Computed values

* MgNiCu in Imma: PET-OMat-S (machine-learned potential) E_f -0.18 eV/atom
* BaAu2BAs in I4mm: r²SCAN+D3(BJ) mean atomic volume 23.3 Å³/atom